Simulation summary

harmonic transition-state theory on optB88-vdW//rev-vdW-DF2 gives MoF₆* + SiCl₃* → MoF₅* + SiCl₃F* on tetragonal MoSi₂(112) (Si termination) (remark: the same calculation in rev-vdW-DF2 missed its lab check on barriers; the path may rise further; only an estimate, as no saddle converged; further bonds break past the saddle) a base-10 logarithm of the per-site forward rate constant in s⁻¹ at 200 °C and unit coverages of 4.1, a base-10 logarithm of the per-site forward rate constant in s⁻¹ at 300 °C and unit coverages of 5.3, a base-10 logarithm of the per-site forward rate constant in s⁻¹ at 400 °C and unit coverages of 6.1 and a log10 kb (s⁻¹ per site, unit coverages) at 300 °C of 6.8.
harmonic transition-state theory on optB88-vdW//rev-vdW-DF2 gives the elementary step CH₃N* → CH₃* + N* over Mo/N-terminated β-Mo₂N(001) (remark: the same calculation in rev-vdW-DF2 missed its lab check on barriers) a log10 of the forward rate constant in s⁻¹ at 200 °C of 2.0, a log10 of the forward rate constant in s⁻¹ at 300 °C of 3.8, a log10 of the forward rate constant in s⁻¹ at 400 °C of 5.1 and a log10 kb (s⁻¹ per site, unit coverages) at 300 °C of 0.6.
harmonic transition-state theory on r²SCAN+rVV10//rev-vdW-DF2 predicts that Ta(NH₂)Br₃* isomerization to Ta(HBr)(NH)Br₂* on ε-TaN(101̄1) (N termination) (remark: the same calculation in rev-vdW-DF2 missed its lab check on barriers; only an estimate, as no saddle converged) has a log10 of the forward rate constant in s⁻¹ at 200 °C of -5.4, a log10 of the forward rate constant in s⁻¹ at 300 °C of -2.0, a log10 of the forward rate constant in s⁻¹ at 400 °C of 0.3 and a log10(k_rev/s⁻¹) at 300 °C of 7.7.
harmonic transition-state theory on optB88-vdW//rev-vdW-DF2 predicts that the reaction CNH2* → NH2* + C* on Si-terminated IrSi(011) (axes b < a < c) (remark: the same calculation in rev-vdW-DF2 missed its lab check on barriers) has a log10 of the forward rate constant in s⁻¹ at 200 °C of -0.2, a log10 of the forward rate constant in s⁻¹ at 300 °C of 2.1, a log10 of the forward rate constant in s⁻¹ at 400 °C of 3.6 and a log10 kb (s⁻¹ per site, unit coverages) at 300 °C of 6.1.
harmonic transition-state theory on optB88-vdW//rev-vdW-DF2 predicts that the reaction AlH3* → AlH2* + H* on Al-terminated Al3Ti(110) (remark: the same calculation in rev-vdW-DF2 missed its lab check on barriers) has a log10 of the forward rate constant in s⁻¹ at 200 °C of 9.8, a log10 of the forward rate constant in s⁻¹ at 300 °C of 10.4, a log10 of the forward rate constant in s⁻¹ at 400 °C of 10.8, a log10 kb (s⁻¹ per site, unit coverages) at 300 °C of 10.9 and a log10 of the reactive sticking coefficient at 300 °C of 0.0.
harmonic transition-state theory on rev-vdW-DF2 predicts that the reaction Ni(iPr-amd)2* → Ni(CH3CH(CH2)NC(CH3)NCH(CH3)CH3)(iPr-amd)* + H* on Al/Ni-terminated NiAl(110) precovered with 21.9 Ni per nm² (1.64 nm² cell, iPr-amd: N,N'-diisopropylacetamidinate) (remark: this method missed its lab check on clean surfaces' barriers; the barrier may be far too high, as the path may not begin at the reactant's lowest pose; may be too fast, as any rise to the separated fragments isn't counted) has a log10 of the forward rate constant in s⁻¹ at 200 °C of 4.1, a log10 of the forward rate constant in s⁻¹ at 300 °C of 5.5, a log10 of the forward rate constant in s⁻¹ at 400 °C of 6.4 and a log10 of the reactive sticking coefficient at 300 °C of 0.0.
harmonic transition-state theory on RPBE//rev-vdW-DF2 predicts that the surface reaction CH₃CO_ads → CH₂CO_ads + H_ads on single-crystal Rh(111) has a log10 of the forward rate constant in s⁻¹ at 200 °C of 2.9, a log10 of the forward rate constant in s⁻¹ at 300 °C of 4.5, a log10 of the forward rate constant in s⁻¹ at 400 °C of 5.6 and a log10 kb (s⁻¹ per site, unit coverages) at 300 °C of 8.1.
harmonic transition-state theory on rev-vdW-DF2 predicts that the dissociation of adsorbed AlClI₃ into adsorbed AlClI₂ and I on the Al/Sc-terminated Al₃Sc(111) surface (remark: this method missed its lab check on barriers; further bonds break past the saddle) has a log10 of the forward rate constant in s⁻¹ at 200 °C of 10.6, a log10 of the forward rate constant in s⁻¹ at 300 °C of 10.9, a log10 of the forward rate constant in s⁻¹ at 400 °C of 11.1 and a log10 kb (s⁻¹ per site, unit coverages) at 300 °C of 3.2.
harmonic transition-state theory on optB88-vdW//rev-vdW-DF2 predicts that the loss of fluorine from Al(N(CH₃)₂)2F* to form Al(N(CH₃)₂)2* and F* on aluminum-terminated RuAl(100) (remark: the same calculation in rev-vdW-DF2 missed its lab check on barriers) has a log10 of the forward rate constant in s⁻¹ at 200 °C of 1.1, a log10 of the forward rate constant in s⁻¹ at 300 °C of 3.3, a log10 of the forward rate constant in s⁻¹ at 400 °C of 4.8, a log10 kb (s⁻¹ per site, unit coverages) at 300 °C of 9.9 and a log10 of the reactive sticking coefficient at 300 °C of 0.0.
harmonic transition-state theory on rev-vdW-DF2 predicts that the reaction Ru(PhEt)* + O* → Ru(cyclo[C(CHCH3)CHCHCHCHCH])* + OH* on Ru(0001) (PhEt: ethylbenzene) (remark: this method missed its lab check on barriers; the barrier may be too low, as DFT didn't follow the whole path) has a base-10 logarithm of the per-site forward rate constant in s⁻¹ at 200 °C and unit coverages of -0.8, a base-10 logarithm of the per-site forward rate constant in s⁻¹ at 300 °C and unit coverages of 1.6, a base-10 logarithm of the per-site forward rate constant in s⁻¹ at 400 °C and unit coverages of 3.3 and a log10 kb (s⁻¹ per site, unit coverages) at 300 °C of 2.6.
harmonic transition-state theory on RPBE//rev-vdW-DF2 gives the reaction SiHI* → SiH* + I* on Si-terminated Mo3Si(110) a log10 of the forward rate constant in s⁻¹ at 200 °C of 12.0, a log10 of the forward rate constant in s⁻¹ at 300 °C of 12.1, a log10 of the forward rate constant in s⁻¹ at 400 °C of 12.2 and a log10 kb (s⁻¹ per site, unit coverages) at 300 °C of 10.4.
harmonic transition-state theory on r²SCAN+rVV10//rev-vdW-DF2 predicts that the surface reaction CH₃CH(CH₃)O_ads → CH₃C(CH₃)O_ads + H_ads on single-crystal W(110) (remark: the same calculation in rev-vdW-DF2 missed its lab check on barriers) has a log10 of the forward rate constant in s⁻¹ at 200 °C of 5.6, a log10 of the forward rate constant in s⁻¹ at 300 °C of 6.9, a log10 of the forward rate constant in s⁻¹ at 400 °C of 7.8 and a log10 kb (s⁻¹ per site, unit coverages) at 300 °C of 3.7.
harmonic transition-state theory on r²SCAN+rVV10//rev-vdW-DF2 gives the surface reaction CH₃C(N)NCHO_ads → CH₃C(N)NCO_ads + H_ads on single-crystal Cu(111) (remark: the same calculation in rev-vdW-DF2 missed its lab check on barriers) a log10 of the forward rate constant in s⁻¹ at 200 °C of 2.7, a log10 of the forward rate constant in s⁻¹ at 300 °C of 4.8, a log10 of the forward rate constant in s⁻¹ at 400 °C of 6.2 and a log10 kb (s⁻¹ per site, unit coverages) at 300 °C of 7.4.
harmonic transition-state theory on RPBE//rev-vdW-DF2 predicts that the reaction (CH3)3CNH2* → (CH3)3CNH* + H* on Mo(321) has a log10 of the forward rate constant in s⁻¹ at 200 °C of 7.1, a log10 of the forward rate constant in s⁻¹ at 300 °C of 8.2, a log10 of the forward rate constant in s⁻¹ at 400 °C of 9.0, a log10 kb (s⁻¹ per site, unit coverages) at 300 °C of -3.7 and a log10 of the reactive sticking coefficient at 300 °C of -4.4.
harmonic transition-state theory on optB88-vdW//rev-vdW-DF2 predicts that the CoSi₂(111) surface reaction SiH₃Cl* → SiH₂Cl* + H* (Si-terminated slab, 16.1 at./nm² of preadsorbed Si) (simulation cell of 1.12 nm² in the surface plane) (remark: the same calculation in rev-vdW-DF2 missed its lab check on clean surfaces' barriers; DFT didn't follow the whole path) has a log10 of the forward rate constant in s⁻¹ at 200 °C of 5.5, a log10 of the forward rate constant in s⁻¹ at 300 °C of 6.6, a log10 of the forward rate constant in s⁻¹ at 400 °C of 7.3, a log10 kb (s⁻¹ per site, unit coverages) at 300 °C of 0.2 and a log10 of the reactive sticking coefficient at 300 °C of -5.5.
harmonic transition-state theory on rev-vdW-DF2 gives the reaction cyclo[CCCHCHCH]* → CCHCHCHC* on Sc/Si-terminated ScSi(010) (axes c < a < b) (remark: this method missed its lab check on barriers) a log10 of the forward rate constant in s⁻¹ at 200 °C of 2.8, a log10 of the forward rate constant in s⁻¹ at 300 °C of 4.6, a log10 of the forward rate constant in s⁻¹ at 400 °C of 5.9 and a log10(k_rev/s⁻¹) at 300 °C of 8.9.
harmonic transition-state theory on RPBE//rev-vdW-DF2 gives the reaction AlH2(CH3O)* → AlH2* + CH3O* on Al-terminated Al3Ta(110) a log10 of the forward rate constant in s⁻¹ at 200 °C of 6.5, a log10 of the forward rate constant in s⁻¹ at 300 °C of 7.8, a log10 of the forward rate constant in s⁻¹ at 400 °C of 8.7 and a log10 of the reactive sticking coefficient at 300 °C of 0.0.
harmonic transition-state theory on RPBE//rev-vdW-DF2 predicts that loss of a C atom from CNH₂* to the N/Ti-terminated TiN(100) surface, leaving NH₂* + C* has a log10 of the forward rate constant in s⁻¹ at 200 °C of 6.4, a log10 of the forward rate constant in s⁻¹ at 300 °C of 7.7, a log10 of the forward rate constant in s⁻¹ at 400 °C of 8.6 and a log10 kb (s⁻¹ per site, unit coverages) at 300 °C of 5.8.
harmonic transition-state theory on optB88-vdW//rev-vdW-DF2 gives the reaction H2* → 2 H* on Ni/Si-terminated NiSi(111) precovered with 2.6 Si per nm² (simulation cell of 1.16 nm² in the surface plane) (remark: the same calculation in rev-vdW-DF2 missed its lab check on clean surfaces' barriers) a log10 of the forward rate constant in s⁻¹ at 200 °C of 4.0, a log10 of the forward rate constant in s⁻¹ at 300 °C of 4.9, a log10 of the forward rate constant in s⁻¹ at 400 °C of 5.4, a log10 kb (s⁻¹ per site, unit coverages) at 300 °C of 3.3 and a log10 of the reactive sticking coefficient at 300 °C of -6.0.
harmonic transition-state theory on optB88-vdW//rev-vdW-DF2 gives the reaction AlH(acac)* → AlH* + acac* on Ir(111) (acac: acetylacetonate) (remark: the same calculation in rev-vdW-DF2 missed its lab check on barriers; the barrier may be far too high, as the path may not begin at the reactant's lowest pose; DFT didn't follow the whole path) a log10 of the forward rate constant in s⁻¹ at 200 °C of -8.7, a log10 of the forward rate constant in s⁻¹ at 300 °C of -4.9, a log10 of the forward rate constant in s⁻¹ at 400 °C of -2.3 and a log10 kb (s⁻¹ per site, unit coverages) at 300 °C of 11.0.
harmonic transition-state theory on RPBE//rev-vdW-DF2 gives the surface reaction CH₃N(CH₂)CH₂CN(CH₃)CH₃_ads → CH₃N(CH)CH₂CN(CH₃)CH₃_ads + H_ads on single-crystal Co(0001) a log10 of the forward rate constant in s⁻¹ at 200 °C of 9.8, a log10 of the forward rate constant in s⁻¹ at 300 °C of 10.3, a log10 of the forward rate constant in s⁻¹ at 400 °C of 10.7 and a log10 kb (s⁻¹ per site, unit coverages) at 300 °C of 8.5.
harmonic transition-state theory on r²SCAN+rVV10//rev-vdW-DF2 gives the reaction TiBr4* + AlH2* → AlH2Br* + TiBr3* on Al-terminated γ-TiAl(110) (remark: the same calculation in rev-vdW-DF2 missed its lab check on barriers; the slab's lower magnetic state isn't used) a base-10 logarithm of the per-site forward rate constant in s⁻¹ at 200 °C and unit coverages of 9.8, a base-10 logarithm of the per-site forward rate constant in s⁻¹ at 300 °C and unit coverages of 10.3 and a base-10 logarithm of the per-site forward rate constant in s⁻¹ at 400 °C and unit coverages of 10.7.
harmonic transition-state theory on rev-vdW-DF2 predicts that cleavage of iodine from surface-bound TiI₂, with TiI and I both staying adsorbed, on C54-TiSi₂(111) terminated by silicon (remark: this method missed its lab check on barriers) has a log10 of the forward rate constant in s⁻¹ at 200 °C of 9.6, a log10 of the forward rate constant in s⁻¹ at 300 °C of 10.1, a log10 of the forward rate constant in s⁻¹ at 400 °C of 10.4 and a log10 kb (s⁻¹ per site, unit coverages) at 300 °C of 11.5.
harmonic transition-state theory on rev-vdW-DF2 gives the dissociation of adsorbed CH₃CHCHC(CH₃)O into adsorbed CH₃CCHC(CH₃)O and H on the Co/Si-terminated CoSi(100) surface (remark: this method missed its lab check on barriers) a log10 of the forward rate constant in s⁻¹ at 200 °C of 4.1, a log10 of the forward rate constant in s⁻¹ at 300 °C of 5.8, a log10 of the forward rate constant in s⁻¹ at 400 °C of 7.0, a log10 kb (s⁻¹ per site, unit coverages) at 300 °C of 10.3 and a log10 of the reactive sticking coefficient at 300 °C of 0.0.
harmonic transition-state theory on rev-vdW-DF2 gives the reaction CH3NCH2* → CH3NCH* + H* on Si-terminated TaSi2(10-12) (remark: this method missed its lab check on barriers) a log10 of the forward rate constant in s⁻¹ at 200 °C of 6.0, a log10 of the forward rate constant in s⁻¹ at 300 °C of 7.2, a log10 of the forward rate constant in s⁻¹ at 400 °C of 8.1, a log10 kb (s⁻¹ per site, unit coverages) at 300 °C of 6.5 and a log10 of the reactive sticking coefficient at 300 °C of 0.0.
harmonic transition-state theory on RPBE//rev-vdW-DF2 gives the decomposition PtCl₂* → PtCl* + Cl* over Si-terminated PtSi(011), indexed with b < a < c (remark: the surface itself rearranges) a log10 of the forward rate constant in s⁻¹ at 200 °C of 6.4, a log10 of the forward rate constant in s⁻¹ at 300 °C of 7.4, a log10 of the forward rate constant in s⁻¹ at 400 °C of 8.1 and a log10 kb (s⁻¹ per site, unit coverages) at 300 °C of 1.0.
harmonic transition-state theory on RPBE//rev-vdW-DF2 gives the surface reaction NbCl₅* + SiCl₃* ⟶ NbCl₄* + SiCl₄* on the Si-terminated NbSi₂(101̄2) slab (remark: the surface itself rearranges; a much lower path may exist; further bonds break past the saddle) a base-10 logarithm of the per-site forward rate constant in s⁻¹ at 200 °C and unit coverages of -3.3, a base-10 logarithm of the per-site forward rate constant in s⁻¹ at 300 °C and unit coverages of -0.5, a base-10 logarithm of the per-site forward rate constant in s⁻¹ at 400 °C and unit coverages of 1.5 and a log10 kb (s⁻¹ per site, unit coverages) at 300 °C of -2.1.
harmonic transition-state theory on optB88-vdW//rev-vdW-DF2 gives SiCl₂N(C(CH₃)(NCH₃))(CH₃)* → SiClN(C(CH₃)(NCH₃))(CH₃)* + Cl* on Si-terminated RhSi(011) (MnP-type, b < a < c) (remark: the same calculation in rev-vdW-DF2 missed its lab check on barriers) a log10 of the forward rate constant in s⁻¹ at 200 °C of 11.9, a log10 of the forward rate constant in s⁻¹ at 300 °C of 12.0, a log10 of the forward rate constant in s⁻¹ at 400 °C of 12.1 and a log10 kb (s⁻¹ per site, unit coverages) at 300 °C of 6.8.
harmonic transition-state theory on RPBE//rev-vdW-DF2 predicts that CH₃C(CH₂)NCHC* -> CH₂C(CH₂)NCHC* + H* on δ-Ni₂Si(100) with Ni termination, in the b < a < c setting (remark: the surface itself rearranges) has a log10 of the forward rate constant in s⁻¹ at 200 °C of 3.3, a log10 of the forward rate constant in s⁻¹ at 300 °C of 4.9, a log10 of the forward rate constant in s⁻¹ at 400 °C of 6.1 and a log10 kb (s⁻¹ per site, unit coverages) at 300 °C of 8.2.
harmonic transition-state theory on RPBE//rev-vdW-DF2 gives the loss of the acac ligand from Al(acac)(CH₃)₂* yielding Al(CH₃)₂* + acac* on the Al/Co termination of CoAl(110) (acac: acetylacetonate) (remark: the program warned about an electronic state; only an estimate, as no saddle converged; the reactant is unbound in this method, so this means little) a log10 of the forward rate constant in s⁻¹ at 200 °C of 5.2, a log10 of the forward rate constant in s⁻¹ at 300 °C of 6.8 and a log10 of the forward rate constant in s⁻¹ at 400 °C of 7.9.
harmonic transition-state theory on optB88-vdW//rev-vdW-DF2 gives the reaction Rh(Me-amd)* + H* → Rh* + HMe-amd* on Al/Rh-terminated RhAl(110) (HMe-amd: N,N'-dimethylacetamidine, Me-amd: N,N'-dimethylacetamidinate) (remark: the same calculation in rev-vdW-DF2 missed its lab check on barriers; the saddle is only one stage's, and another may be higher; a lower path, on which other bonds change too, may exist; DFT didn't follow the whole path) a base-10 logarithm of the per-site forward rate constant in s⁻¹ at 200 °C and unit coverages of -0.8, a base-10 logarithm of the per-site forward rate constant in s⁻¹ at 300 °C and unit coverages of 1.7, a base-10 logarithm of the per-site forward rate constant in s⁻¹ at 400 °C and unit coverages of 3.4 and a log10 kb (s⁻¹ per site, unit coverages) at 300 °C of 7.3.
harmonic transition-state theory on rev-vdW-DF2 gives dissociation of adsorbed W(OH)Cl₄ into WOCl₄* and H* on Si-terminated t-WSi₂(112) (tetragonal) (remark: this method missed its lab check on barriers; the surface itself rearranges; only an estimate, as no saddle converged) a log10 of the forward rate constant in s⁻¹ at 200 °C of 5.7, a log10 of the forward rate constant in s⁻¹ at 300 °C of 7.0 and a log10 of the forward rate constant in s⁻¹ at 400 °C of 7.9.